First-principles data

At the DFT-HSE06 level, ordered HfS$_{1.5}$Te$_{0.5}$ (P3m1, trigonal) (remark: doubtful: it includes the strain energy of another functional's geometry) shows a ΔH$_f$ of -1.53 eV/atom. According to DFT-r2SCAN, GaO$_3$V (P6$_3$/mmc, hexagonal) has a ΔH$_f$ of -2.28 eV/atom. At the PBEsol+D3 level, H5AsCl2 (Imm2) shows a ΔH$_f$ of -0.40 eV/atom. At the DFT-r2SCAN level, ordered LiIn$_{0.5}$Ga$_{0.5}$S$_{0.5}$Se$_{1.5}$ (P1, triclinic) shows a ΔH$_f$ of -1.09 eV/atom. According to DFT-HSE06, Cr$_7$V (I4/mmm, tetragonal) (remark: doubtful: the reference from which the result counts may be unsound) has a ΔH$_f$ of 0.86 eV/atom. At the DFT-r2SCAN level, Pb$_3$Te$_5$Zn$_2$ (R$\bar{3}$m, rhombohedral) shows a ΔH$_f$ of -0.36 eV/atom. At the DFT-r2SCAN level, AuCoIn$_4$La$_{12}$ (P$\bar{6}$2m, hexagonal) shows a ΔH$_f$ of -0.42 eV/atom. According to AM05, Cr2GaN (R3m) (spins ferromagnetic) (remark: doubtful: it includes the strain energy of another functional's geometry) has a ΔH$_f$ of -0.35 eV/atom. At the vdW-DF2 level, InMnTa$_2$ (P4/mmm, tetragonal) shows a ΔH$_f$ of 0.11 eV/atom. At the AM05 level, C$_5$Si$_4$W (P3m1, trigonal) (remark: doubtful: it includes the strain energy of another functional's geometry) shows a ΔH$_f$ of 0.01 eV/atom. According to DFT-r2SCAN, ordered Sr$_{0.5}$Ca$_{0.5}$Co$_2$As$_2$ (I422, tetragonal) has a ΔH$_f$ of -0.28 eV/atom. According to GAM, AuBTi (P$\bar{3}$m1, trigonal) has a ΔH$_f$ of -0.60 eV/atom.